crystal, symmetry, case, functional, remark, result
Nb₄InB₂P, No. 187, -, PBEsol+DMFT, -, largest lasting moment of a d shell in the paramagnet 0.080 μB; largest instantaneous moment of a d shell 1.701 μB; mass enhancement of the quasiparticles 1.084
PdNiAs, No. 189, -, PBEsol+DMFT, -, largest lasting moment of a d shell in the paramagnet 0.068 μB; largest instantaneous moment of a d shell 0.991 μB; mass enhancement of the quasiparticles 1.218
Ti₄NbCo₅, No. 123, pressurized to 1.5 GPa, PBEsol+DMFT, -, largest lasting moment of a d shell in the paramagnet 0.613 μB; largest instantaneous moment of a d shell 1.764 μB; mass enhancement of the quasiparticles 1.744
WMoNiAl, No. 216, -, PBEsol+DMFT, -, largest lasting moment of a d shell in the paramagnet 0.141 μB; largest instantaneous moment of a d shell 1.660 μB; mass enhancement of the quasiparticles 1.209
Hf₄PdPt₃Ge₄, No. 215, -, PBEsol+DMFT, -, largest lasting moment of a d shell in the paramagnet 0.000 μB; largest instantaneous moment of a d shell 0.844 μB
epsilon-tetramanganese nitride, -, "+1.5% strain along the [001] axis, no transverse cell relaxation", PBEsol+DMFT, -, largest lasting moment of a d shell in the paramagnet 3.877 μB; largest instantaneous moment of a d shell 3.965 μB
Heusler VFe₂Si, -, pressurized to 7.5 GPa, PBEsol+DMFT, -, largest lasting moment of a d shell in the paramagnet 0.485 μB; largest instantaneous moment of a d shell 1.755 μB; mass enhancement of the quasiparticles 1.702
ZrRuI₆, No. 157, -, PBEsol+DMFT, -, largest lasting moment of a d shell in the paramagnet 0.000 μB; largest instantaneous moment of a d shell 1.236 μB
HfAl₂Mn₃, No. 123, -, PBEsol+DMFT, -, largest lasting moment of a d shell in the paramagnet 2.826 μB; largest instantaneous moment of a d shell 3.136 μB
CrIr₃, No. 221, -, PBEsol+DMFT, -, largest lasting moment of a d shell in the paramagnet 1.088 μB; largest instantaneous moment of a d shell 2.308 μB; mass enhancement of the quasiparticles 1.784
CoMn₂Ni, No. 123, -, PBEsol+DMFT, not the ground state, largest lasting moment of a d shell in the paramagnet 1.520 μB; largest instantaneous moment of a d shell 2.474 μB; mass enhancement of the quasiparticles 2.710
Cr₆PdPtN₂, No. 225, applied [001]–[110] shear of +2.25%, PBEsol+DMFT, -, largest lasting moment of a d shell in the paramagnet 1.037 μB; largest instantaneous moment of a d shell 2.312 μB; mass enhancement of the quasiparticles 2.117
Ta2ZrTiN4, Cmmm, -, PBEsol+DMFT, -, largest lasting moment of a d shell in the paramagnet 0.093 μB; largest instantaneous moment of a d shell 1.421 μB; mass enhancement of the quasiparticles 1.055
CaRhCoP₂, No. 119, applied [110]–[001] shear of +3%, PBEsol+DMFT, -, largest lasting moment of a d shell in the paramagnet 0.459 μB; largest instantaneous moment of a d shell 1.428 μB; mass enhancement of the quasiparticles 1.598
Ta3Ni, Pm-3n, -, PBEsol+DMFT, -, largest lasting moment of a d shell in the paramagnet 0.065 μB; largest instantaneous moment of a d shell 1.092 μB; mass enhancement of the quasiparticles 1.074
PtNi4, I4/m, "-4.5% uniaxial strain along [110], other dimensions held", PBEsol+DMFT, -, largest lasting moment of a d shell in the paramagnet 0.300 μB; largest instantaneous moment of a d shell 1.045 μB; mass enhancement of the quasiparticles 1.928
MnCr₂SnO₆, No. 146, -, PBEsol+DMFT, -, largest lasting moment of a d shell in the paramagnet 4.828 μB; largest instantaneous moment of a d shell 4.845 μB
KBaRu₂O₆, No. 47, -, PBEsol+DMFT, -, largest lasting moment of a d shell in the paramagnet 1.080 μB; largest instantaneous moment of a d shell 1.874 μB; mass enhancement of the quasiparticles 2.195
Mo₄Cr, No. 2, -, PBEsol+DMFT, -, largest lasting moment of a d shell in the paramagnet 0.250 μB; largest instantaneous moment of a d shell 1.978 μB; mass enhancement of the quasiparticles 1.174
V₂WSi₆, No. 21, -, PBEsol+DMFT, -, largest lasting moment of a d shell in the paramagnet 0.219 μB; largest instantaneous moment of a d shell 1.831 μB; mass enhancement of the quasiparticles 1.187
FePdCu₂, No. 99, -2% uniaxial deformation along [100], PBEsol+DMFT, -, largest lasting moment of a d shell in the paramagnet 2.583 μB; largest instantaneous moment of a d shell 2.770 μB
TiCuAl, No. 74, -, PBEsol+DMFT, -, largest lasting moment of a d shell in the paramagnet 0.542 μB; largest instantaneous moment of a d shell 1.722 μB; mass enhancement of the quasiparticles 1.419
MAX-phase niobium gallium carbide, -, under biaxial strain of +0.8% in the (101̄0) plane, PBEsol+DMFT, -, largest lasting moment of a d shell in the paramagnet 0.075 μB; largest instantaneous moment of a d shell 1.694 μB; mass enhancement of the quasiparticles 1.083
ZrTi₂O, No. 74, -, PBEsol+DMFT, -, largest lasting moment of a d shell in the paramagnet 0.100 μB; largest instantaneous moment of a d shell 1.605 μB; mass enhancement of the quasiparticles 1.174